Simulation summary

Calculations on a complex of an As-for-Si substitution and O in an interstitial position in 4H-SiC in P6_3mc (4H polytype, charge 0, spin 1/2, on the quasi-cubic site of Si, about C1 symmetry) with r2SCAN on HSE06 geometries (remark: this charge is never the stable one; probably depends on the cell's size) yield a total arsenic spin population of 0.01 electrons, a total carbon spin population of 0.30 electrons, a total oxygen spin population of 0.01 electrons and a total silicon spin population of 0.68 electrons.

Calculations on an As-for-N substitution in gallium nitride GaN (charge +1, spin 1/2, about C1 symmetry) with DD-PBE0 on HSE06 geometries yield a total arsenic spin population of 0.37 electrons, a total gallium spin population of 0.11 electrons and a total nitrogen spin population of 0.52 electrons.